{"compound": "BeAl2GeN4", "space_group": "I-42m", "method": "r2SCAN meta-GGA", "density [g/cm³]": 4.04, "energy above competing phases [meV/atom]": 38, "cohesive energy [eV/atom]": 5.41}
{"compound": "rhombohedral Sc2TeS", "space_group": "R-3m", "method": "r²SCAN+rVV10", "density [g/cm³]": 4.92, "cohesive energy [eV/atom]": 5.24, "states at Fermi level [per eV per atom]": 0.389}
{"compound": "Ba2SmInSe5", "space_group": "Cmc21", "method": "r²SCAN+rVV10", "density [g/cm³]": 5.73, "energy above competing phases [meV/atom]": -11}
{"compound": "monoclinic Li3Cu7P4", "space_group": "C2/m", "method": "r2SCAN meta-GGA", "density [g/cm³]": 5.24, "energy above competing phases [meV/atom]": 25, "cohesive energy [eV/atom]": 3.58, "states at Fermi level [per eV per atom]": 0.27}